Calculated properties

## trigonal Ga4 S1 Se2 Te1 (P3m1)
r2SCAN+D3(BJ) results
me*: 0.17 m0

## orthorhombic Ag4 Ca1 Ge2 Pb1 S8 (P222)
DFT (PBEsol) results
remark: doubtful: the gap is so narrow that the bands may be inverted
me*: 0.33 m0

## InAl3B2N6 (P3m1), at 10 GPa
DFT (PBEsol) results
me*: 0.77 m0

## trigonal ordered Sn₀.₅Si₀.₅O₂ (P312), +1.5% biaxial strain in the (0001) plane
DFT (PBEsol) results
me*: 0.59 m0

## rhombohedral Bi2 Mg2 O8 Sr1 (R3̄)
r2SCAN meta-GGA results
me*: 0.32 m0

## tetragonal Cs1 O4 Rb2 Re1 (P4̄2₁m)
DFT (PBEsol) results
remark: doubtful
me*: 2.30 m0

## cubic silver tetracyanoborate (P4̄3m), at 1.5 GPa
HSE06 hybrid DFT results
me*: 2.44 m0

## tetragonal Ca1 O4 Sb2 (I4/mmm), on the lattice of CaIn2O4
SCAN results
me*: 0.34 m0

## orthorhombic S1 Se2 Te1 Zn4 (C222)
DFT (PBEsol) results
me*: 0.10 m0

## 21H-silicon carbide (P3m1), -2% biaxial strain in the (0001) plane
DFT (PBEsol) results
me*: 0.50 m0
lab value: unstrained SiC (α, wurtzite, P63mc): electron mass 0.6 m_e

## Cu2MgSnS2Se2 (C2)
r2SCAN meta-GGA results
me*: 0.11 m0

## monoclinic F8 Ga2 Hf1 (C2/m)
HSE06 hybrid DFT results
me*: 0.98 m0

## NiAs-type magnesium telluride, +1% uniaxial strain along [1-100]
r2SCAN meta-GGA results
me*: 0.29 m0

## monoclinic Ba1 S4 Sr1 Tl4 (P2/m)
r2SCAN+rVV10 results
remark: doubtful
me*: 0.50 m0

## monoclinic Al1 K3 P2 (C2/c)
LMBJ results
me*: 0.51 m0

## orthorhombic Ba2 F12 Hf1 Zr1 (C222), +1% biaxial strain in the (100) plane
r2SCAN meta-GGA results
remark: doubtful
me*: 8.37 m0

## Na2TeCl4Br2 (I4/mmm)
DFT (PBEsol) results
me*: 0.43 m0

## tetragonal PZT 50/50 (P4/mmm)
TASK results
remark: doubtful
me*: 0.87 m0

## triclinic Mg1 Pb3 S2 Se1 Te1 (P1), at 1.5 GPa
r2SCAN meta-GGA results
me*: 0.26 m0

## monoclinic Cs1 Se2 Ti1 (C2/c), -2% biaxial strain in the (100) plane
DFT (PBEsol) results
remark: doubtful: the gap is so narrow that the bands may be inverted
me*: 2.00 m0

## r-BN (R3m), +3% shear strain between [1-100] and [11-20]
GFN1-xTB (tight binding) results
remark: doubtful
me*: 1.09 m0

## monoclinic C₈H₁₈As₂O₄ (C2/m)
DFT-LDA results
me*: 3.93 m0

## rhombohedral Cs2 Lu1 S4 Sc1 (R3̄m)
HSEsol results
me*: 0.47 m0

## rhombohedral Bi2 Ge1 Te4 (R3̄m), -3.6% uniaxial strain along [11-20], other dimensions held
rVV10 results
remark: doubtful
me*: 0.12 m0